| Compound | Space group | Method | Remark | Bulk modulus B [GPa] |
|---|---|---|---|---|
| Cu1 Rh2 Zr1 | #123 | PET-OMat-S (machine-learned potential) | - | 176 |
| Mo1 Si2 V2 | #127 | DFT-PBEsol | - | 214 |
| TaVC | P31m | SevenNet-0 (machine-learned potential) | - | 231 |
| Ge1 N3 Sr3 | #148 | PET-MAD-S 1.6 (machine-learned potential) | - | 69 |
| Ga4SnSb2Se | I-42m | SevenNet-l3i5+D3(BJ) (machine-learned potential) | - | 58 |
| Au2 Ca1 Ga3 | #191 | DFT-HSE06 | - | 76 |
| InSbS | P21/m | PET-OMat-S (machine-learned potential) | - | 16 |
| ordered CdS$_{0.25}$Te$_{0.75}$ | #25 | DFT-PBEsol | - | 45 |
| SrCaS2 | R-3m | DFT-PBEsol | - | 57 |
| As1 Na1 Sn1 | #160 | DFT-PBEsol | - | 30 |
| C1 Hf2 N2 V1 | #44 | SevenNet-l3i5 (machine-learned potential) | not the ground state | 238 |
| Co1 Ru5 Ta1 W1 | #71 | DFT-HSE06 | - | 325 |
| Ba2 Se6 Sn1 Ti1 | #225 | MACE-MPA-0 (machine-learned potential) | - | 40 |
| Ca2 Co1 La4 Ni3 | #8 | DFT-PBEsol | - | 42 |
| Cd3 Hg1 S4 Sn4 | #8 | DFT-PBEsol | - | 39 |
| I1 O6 Rh1 Sr1 | #149 | DFT-PBEsol | - | 102 |